Calculated properties

[SevenNet-0+D3(BJ) (machine-learned potential)] Al4O4I3Br (Cm, no. 8), lattice parameters set to Sc4O4I3Br values (remark: without LO-TO splitting): ω_max(Γ) = 683 cm-1
[r2SCAN] AlCd2CuS4 (I-4, no. 82) (remark: without LO-TO splitting): ω_max(Γ) = 435 cm-1